[DD-PBE0 on r²SCAN geometries] an extra Sn atom in organosilicate glass (SiCOH) with CH2 as a quarter of its bridges, Fermi level at mid-gap (remark: not checked against measurements; the glass is a bond-switching model; no lower charge was tried): preferred charge state = 0.00 e
[PBEsol on r²SCAN geometries] extra ruthenium atom in H-free silicon oxycarbide glass containing 9% C, Fermi level at mid-gap (remark: not checked against measurements; the glass is a bond-switching model): preferred charge state = 0.00 e
[HSE06 on r²SCAN geometries] GaN (P63mc), interstitial Mg at the threading edge (a-type) dislocation, Burgers vector 1/3⟨11-20⟩, line along [0001], glide plane (1-100), core structure: 8 ring, one defect per 10.4 Å of line (remark: not checked against measurements): equilibrium charge state q at the dislocation core for E_F = E_VBM + E_g/2 = 0.00 e, equilibrium charge state q in the bulk for E_F = E_VBM + E_g/2 = 2 e, Fermi level above the bulk VBM at which the defect at the core changes between charge states +2 and 0 = 1.58 eV, Fermi level above the bulk VBM at which the defect at the core changes between charge states 0 and -1 = 2.30 eV, Fermi level above the bulk VBM at which the defect at the core changes between charge states -1 and -2 = 2.33 eV
[r2SCAN] added Cd atom in organosilicate glass (SiCOH), methyl-to-silicon ratio 2:3, Fermi level at mid-gap (remark: not checked against measurements; the glass is a bond-switching model; no lower charge was tried): preferred charge state = 0.00 e
[PBEsol on r²SCAN geometries] Cu interstitial in a-Al3O3N, Fermi level at mid-gap (remark: not checked against measurements; a learned potential made the glass): preferred charge state = 1 e
[r²SCAN+rVV10 on r²SCAN geometries] an extra Sr atom in amorphous SiO2, Fermi level at mid-gap (remark: not checked against measurements; a learned potential made the glass): preferred charge state = 2 e
[r²SCAN+rVV10 on r²SCAN geometries] Pb interstitial in a-InGaZnO4, Fermi level at mid-gap (remark: not checked against measurements; a learned potential made the glass): preferred charge state = 2 e
[r²SCAN+rVV10 on r²SCAN geometries] extra potassium atom in fluorosilicate glass (SiOF) with F content of 7%, Fermi level at mid-gap (remark: not checked against measurements; the glass is a bond-switching model): preferred charge state = 1 e